TiSn3O5 (P4mm, No. 99); r²SCAN; average volume per atom 15 Å3/atom
TlI2 (P2_1/c, No. 14), (11-2) surface; r2SCAN+rVV10; surface energy per unit area 0.2 J/m^2